- trigonal Br1 N1 Ta1 in No. 156, at a pressure of 3 GPa: PBE+D3(BJ) average volume per atom 16.4 A^3/atom
- rhombohedral Cl3 Cs1 Pb1 in No. 160: DFT (PBE) (remark: doubtful) mean clamped-ion dielectric constant 4.050, direction-averaged n(0) 2.012
- orthorhombic Ag1 O6 Ti2 Y1 in No. 31: PW91 enthalpy of formation -2.82 eV per atom
- monoclinic S1 Se1 Te2 Zn4 in No. 5, C2 ordered phase: PBE+D4 theoretical bandgap 0.99 eV
- tetragonal ordered Pt3Sb0.5As0.5 in No. 107: DFT (PBE) enthalpy of formation -0.12 eV per atom
- NbZr2Ta5Si4 in Cmm2: MACE-MPA-0 (machine-learned potential) Hill-averaged shear modulus GH 101.3 GPa, E_VRH 259.8 GPa, Hill-averaged Poisson ratio 0.282, vL (polycrystal) 5.616 km/s, transverse sound velocity vt of the polycrystalline aggregate 3.093 km/s, Debye temperature from elastic constants 400.0 K
- Nb2AlC MAX phase: DFT (PBEsol) enthalpy of formation -0.60 eV per atom
- monoclinic Ge4 Ni1 Pd2 Pt1 in No. 6, -1.5% (001) biaxial strain: DFT (r2SCAN) near-Fermi-level density of states (DOS, window half-width ≈ 0.2 eV) 0.308 states/eV per atom, E_strain 4.762 meV atom⁻¹, mean biaxial stress (tension positive) -3.347 GPa